DFT results

| crystal | symmetry | theory | result |
|---|---|---|---|
| HfTiGe2SbTe | P4/nmm | r2SCAN+rVV10 | enthalpy of formation -0.60 eV atom⁻¹ |
| Na2Ca6Mn8Si15H3O42(BO3) | P1 | r2SCAN+U | total magnetic moment per atom 0.00 μ_B/atom |